Calculated properties

[rev-vdW-DF2] the reaction IrO(Me-amd)* → Ir(Me-amd)* + O* on Ir(111), Me-amd: N,N'-dimethylacetamidinate (remark: the barrier may be far too high, as the path may not begin at the reactant's lowest pose): Ir-O bond length in the transition state (breaking bond) = 2.51 Å, abs(ν_imag) at the TS, rigid slab = 177 cm⁻¹, net Bader charge on the adsorbate in the activated complex = -0.36 e, zero-point energy correction to the forward activation energy = -0.07 eV